Simulation summary

tetragonal Mg$_{4}$IrCu(110) (P4/mmm), 9.1 Å thick layer / r2SCAN+SOC / vacuum work function 4.07 eV
tetragonal ZnIr$_{2}$Te$_{4}$ (I4$_{1}$/amd), $\mathrm{Ga_{Zn}}$ defect, sublattice concentration 1/4 / DFT-HSE06 / theoretical widest gap in the density of states around E$_{F}$ 0.603 eV / theoretical energy gap between occupied and unoccupied states 0.000 eV
monoclinic BeMg$_{2}$ZnS$_{4}$ (C2) / SOGGA11 / average volume per atom 20.0 Å3/atom
tetragonal LaZrSi(100) (P4/nmm), 8.5 Å thick layer / DFT-HSE06 / theoretical energy gap 0.00 eV
rhombohedral ZrTeHI (R3m) / r2SCAN+D3(BJ) / a-axis length 3.765 Å / unit cell dimension c 22.42 Å / density 6.276 g/cm^3 / average distance from each atom to its closest neighbor 2.557 Å / average interlayer distance d 7.474 Å
tetragonal CaMgAg$_{5}$ (I$\bar{4}$m2) / r2SCAN+D3(BJ)-ATM+SOC / average volume per atom 19.4 Å3/atom
AcNaPb2S4 (I-4m2) / DFT-HSE06 / theoretical energy gap 1.65 eV
orthorhombic lanthanum tantalate (Cmc2$_{1}$), $\mathrm{Ir_{Ta}}$ defect, sublattice concentration 1/4 / DFT-HSE06 / ΔE$_{sub}$ 8.86 eV